Computed values

Compound	Space group	Case	Functional	DOS within ~0.4 eV of E_F [states/eV per atom]
rutile iridium oxide	-	S-on-O substitution (SO), substituted fraction x = 1/16	optB86b-vdW	0.471
CoHfSi	Pnma, no. 62	Sc-on-Hf substitution (ScHf), substituted fraction x = 1/8	r²SCAN+SOC	0.635
L12 Pt3Sn	Pm-3m	Cu substituting for Sn, 12.5% Cu	vdW-DF-cx	0.518
SnGe3	I-42d, no. 122	Sb-on-Sn substitution (SbSn), substituted fraction x = 1/8	vdW-DF-C09	0.130